DFT results

- (0001) β-germanium nitride surface, film thickness 6.2 Å: HSE06@PBE theoretical energy gap 2.40 eV
- Ba2LaTaO6 (space group R-3, No. 148), neutral V_O, 30-atom supercell, elemental reference states: r²SCAN defect formation energy 6.77 eV
- CaCdBi4O12 (space group Pm, No. 6): AM05 (remark: doubtful: it includes the strain energy of another functional's geometry) formation energy referenced to the Pmn21 phases of CaBi2O6 and CdBi2O6 -0.148 meV/atom
- ZrMoS3Te (space group P3m1, No. 156): PBE+D3(BJ) ΔEf -1.01 eV per atom